Simulation summary

Compound, System, Functional, Remark, ¹⁷O quadrupolar coupling constant C_Q [MHz], EFG asymmetry parameter η
amorphous InGaZnO4 of low density (5.53 g/cm³), "O atom (bonded to 1 In and 2 Ga; 3.27 Å from the defect) at interstitial H (charge -1; as a hydroxyl; nearest metals Zn at 2.3 Å, In at 2.5 Å, In at 2.6 Å, In at 3.0 Å and Ga at 3.5 Å)", DFT-r2SCAN, "such values missed their lab check; a learned potential made the glass; metals trap two of the electrons, and in HSE06 such forms are almost never as stable as charge +1; includes a lasting rearrangement of the glass", 5.77, 0.35